DFT results

rhombohedral SrRu(BO<sub>3</sub>)<sub>2</sub> [#148] by r²SCAN shifted to the HSE06 gap → refractive index at 589 nm (across c) 2.27, refractive index at 589 nm (along c) 1.96
monoclinic LaBiO<sub>4</sub> [#15] by r²SCAN shifted to the HSE06 gap → refractive index at 589 nm (nearly perpendicular to the bc plane) 2.27, refractive index at 589 nm (along b) 2.28, refractive index at 589 nm (at 8° from c) 2.35